First-principles data

compound & symmetry & system & functional & remark & result \\
\hline
Zn3SSeTe & P3m1 & +0.75% biaxial strain in the (0001) plane & PBE+D3(BJ) & - & hole mass (harmonic mean over directions) 0.234 m_e; energy relative to the unstrained cell 0.958 meV/atom; mean in-plane stress, positive in tension 0.896 GPa \\
tetragonal BaO3Ti & - & at the lattice parameters of PbTiO3 & PBE & doubtful: it relaxed to a cell whose proportions differ from the given one's by over 8% & hole mass (harmonic mean over directions) 1.411 m_e \\
KLaZr2O6 & I-42m & +2.4% biaxial strain in the (001) plane & r2SCAN+rVV10 & - & hole mass (harmonic mean over directions) 1.388 m_e \\
Pt2S8SnTi & C2/m & (001) plane strained biaxially by +2.4% & PBE & - & hole mass (harmonic mean over directions) 0.771 m_e; energy relative to the unstrained cell 6.610 meV/atom; mean in-plane stress, positive in tension 2.075 GPa \\
AgLu2NaO4 & I-4m2 & - & PBEsol & - & hole mass (harmonic mean over directions) 1.380 m_e \\
BeMg2S2Se & P3m1 & - & PBE & - & hole mass (harmonic mean over directions) 0.578 m_e \\
Al3AsSb2 & Imm2 & - & PBE & - & hole mass (harmonic mean over directions) 0.178 m_e; shear modulus (Hill average) 31.81 GPa; Young's modulus (Hill average) 79.85 GPa \\
InO3Sc & R32 & at the lattice parameters of InGaO3 & PBE & - & hole mass (harmonic mean over directions) 1.371 m_e \\
BiLi2NbO6 & R3 & ε_biax = +4.5% in the (0001) plane, all other strains zero & optB88-vdW & doubtful & hole mass (harmonic mean over directions) 3.220 m_e \\
GeSSeSn & Pm & (001) plane strained biaxially by -1.5% & r2SCAN+rVV10 & - & hole mass (harmonic mean over directions) 0.298 m_e; energy relative to the unstrained cell 3.060 meV/atom; mean in-plane stress, positive in tension -1.407 GPa \\
monoclinic InO4Ta & - & - & r2SCAN & - & hole mass (harmonic mean over directions) 2.063 m_e \\
La2S2Te & I4/mmm & at 4 GPa & PBE & - & hole mass (harmonic mean over directions) 0.330 m_e \\